crystal	space group	case	theory	calculated band gap [eV]
gallium bismuthide	-	film, in (110) orientation,, around 11 angstroms thick, outermost bismuth swapped out for phosphorus	r²SCAN	0.00
HfZr5Si2O16	I-4m2	-	r²SCAN	4.34
Al2CS (11-20) surface	R3m, #160	8.6 Å thick film	PBE0@PBE	2.11
HfN2Ti (11-20) surface	P-6m2, #187	6.0 Å thick film	LDA	0.00